Simulation summary

At the r²SCAN+rVV10 level, C₂₀H₁₂Cl₂HgN₂ (P2/c, no. 13) shows a N 2p electron count per atom (filled states) of 3.6, a DOS-weighted average of E − E_VBM over occupied N 2p states of -4.51 eV, a H 1s electron count per atom (filled states) of 0.7, a DOS-weighted average of E − E_VBM over occupied H 1s states of -6.17 eV, a Hg 5d electron count per atom (filled states) of 9.9 and a DOS-weighted average of E − E_VBM over occupied Hg 5d states of -5.75 eV. According to r2SCAN, NbFeSn₂ (I4mm, no. 107) has a Nb 4d electron count per atom (filled states) of 4.4, a Nb 4d-band center vs. EF (occupied states) of -2.39 eV, a Fe 3d electron count per atom (filled states) of 6.8, a Fe 3d-band center vs. EF (occupied states) of -2.49 eV, a Sn 5s electron count per atom (filled states) of 1.4 and a Sn 5s-band center vs. EF (occupied states) of -8.02 eV. According to r2SCAN, HoH₂ (holmium dihydride) (Fm3̄m, no. 225) has a Ho 5d electron count per atom (filled states) of 2.1, a Ho 5d-band center vs. EF (occupied states) of -3.26 eV, a H 1s electron count per atom (filled states) of 1.2 and a H 1s-band center vs. EF (occupied states) of -5.17 eV. According to r2SCAN, La₆Ag₂CN (P2₁/c, no. 14) has a C 2p electron count per atom (filled states) of 3.1, a C 2p-band center vs. EF (occupied states) of -1.50 eV, a N 2p electron count per atom (filled states) of 4.0 and a N 2p-band center vs. EF (occupied states) of -2.83 eV. According to r2SCAN, ordered Hg₀.₅Zn₀.₅O (Pna2₁, no. 33) has a Hg 5d electron count per atom (filled states) of 9.7, a DOS-weighted average of E − E_VBM over occupied Hg 5d states of -5.66 eV, a Zn 3d electron count per atom (filled states) of 9.9, a DOS-weighted average of E − E_VBM over occupied Zn 3d states of -4.25 eV, an O 2p electron count per atom (filled states) of 5.3 and a DOS-weighted average of E − E_VBM over occupied O 2p states of -2.42 eV. According to r2SCAN, URu₂Zn₂₀ (Fd3̄m, no. 227) has a U 6d electron count per atom (filled states) of 4.6, a U 6d-band center vs. EF (occupied states) of -2.13 eV, a U 5f electron count per atom (filled states) of 2.9, a U 5f-band center vs. EF (occupied states) of -0.50 eV, a Ru 4d electron count per atom (filled states) of 8.1 and a Ru 4d-band center vs. EF (occupied states) of -2.27 eV. According to r2SCAN, Sc₂SnS (R3m, no. 160) has a S 3p electron count per atom (filled states) of 4.7 and a S 3p-band center vs. EF (occupied states) of -5.54 eV. According to r2SCAN, Mg₂VSbO₆ (R3, no. 146) has an O 2p electron count per atom (filled states) of 5.2 and a DOS-weighted average of E − E_VBM over occupied O 2p states of -4.48 eV. At the r2SCAN level, Cu8AuSe6 (R-3) shows a Cu 3d electron count per atom (filled states) of 9.7, a Cu 3d-band center vs. EF (occupied states) of -2.74 eV, an Au 5d electron count per atom (filled states) of 9.5, an Au 5d-band center vs. EF (occupied states) of -4.35 eV, a Se 4p electron count per atom (filled states) of 4.7 and a Se 4p-band center vs. EF (occupied states) of -3.66 eV. At the r²SCAN+U level, BaMnO₂Cl (Cmcm, no. 63) shows a Cl 3p electron count per atom (filled states) of 5.8 and a DOS-weighted average of E − E_VBM over occupied Cl 3p states of -1.89 eV. At the r2SCAN level, Y₆Fe₂Zn (Immm, no. 71) shows an Y 4d electron count per atom (filled states) of 2.2, an Y 4d-band center vs. EF (occupied states) of -1.28 eV, a Fe 3d electron count per atom (filled states) of 6.8, a Fe 3d-band center vs. EF (occupied states) of -2.20 eV, a Zn 3d electron count per atom (filled states) of 9.9 and a Zn 3d-band center vs. EF (occupied states) of -6.90 eV. At the r2SCAN level, La₂Ni₂Zn (Immm, no. 71) shows a La 5d electron count per atom (filled states) of 2.6, a La 5d-band center vs. EF (occupied states) of -2.07 eV, a La 4f electron count per atom (filled states) of 0.2, a La 4f-band center vs. EF (occupied states) of -1.56 eV, a Ni 3d electron count per atom (filled states) of 8.9 and a Ni 3d-band center vs. EF (occupied states) of -1.86 eV. According to r2SCAN, SrAg2InAl (Imm2) has an Al 3p electron count per atom (filled states) of 2.6 and an Al 3p-band center vs. EF (occupied states) of -2.48 eV. At the r2SCAN level, La₂Ag₃AuZn₄ (P4̄m2, no. 115) shows an Au 5d electron count per atom (filled states) of 9.7, an Au 5d-band center vs. EF (occupied states) of -4.87 eV, a Zn 3d electron count per atom (filled states) of 10 and a Zn 3d-band center vs. EF (occupied states) of -7.49 eV. At the r2SCAN level, BaPdSn6 (P4/mmm) shows a Ba 5p electron count per atom (filled states) of 6.0, a Ba 5p-band center vs. EF (occupied states) of -14.53 eV, a Pd 4d electron count per atom (filled states) of 9.3, a Pd 4d-band center vs. EF (occupied states) of -3.47 eV, a Sn 5s electron count per atom (filled states) of 1.6 and a Sn 5s-band center vs. EF (occupied states) of -6.93 eV. According to r²SCAN+U, Cs(UO₂)₂(C₂O₄)₂(OH)·H₂O (P2₁/m, no. 11) has a H 1s electron count per atom (filled states) of 0.3, a DOS-weighted average of E − E_VBM over occupied H 1s states of -5.72 eV, a C 2p electron count per atom (filled states) of 1.8, a DOS-weighted average of E − E_VBM over occupied C 2p states of -6.25 eV, an O 2p electron count per atom (filled states) of 4.6 and a DOS-weighted average of E − E_VBM over occupied O 2p states of -2.84 eV.